Computed values

Formula & Space group & Functional & Result \\
\hline
SrMnRhO6 & P312, no. 149 & r²SCAN & Sr root mean square displacement (1D RMSD) at 0 K 0.042 angstrom; Mn root mean square displacement (1D RMSD) at 0 K 0.038 angstrom; Rh root mean square displacement (1D RMSD) at 0 K 0.032 angstrom; O root mean square displacement (1D RMSD) at 0 K 0.057 angstrom \\
RbMnAs & P4/nmm & r²SCAN+rVV10 & Rb root mean square displacement (1D RMSD) at 0 K 0.051 angstrom; Mn root mean square displacement (1D RMSD) at 0 K 0.048 angstrom; As root mean square displacement (1D RMSD) at 0 K 0.044 angstrom \\
Sr3In11 & Immm, no. 71 & r²SCAN & Sr root mean square displacement (1D RMSD) at 0 K 0.050 angstrom; In root mean square displacement (1D RMSD) at 0 K 0.047 angstrom \\
BaGeTeO6 & P-6c2, no. 188 & r²SCAN & Ba root mean square displacement (1D RMSD) at 0 K 0.037 angstrom; Ge root mean square displacement (1D RMSD) at 0 K 0.035 angstrom; Te root mean square displacement (1D RMSD) at 0 K 0.030 angstrom; O root mean square displacement (1D RMSD) at 0 K 0.055 angstrom \\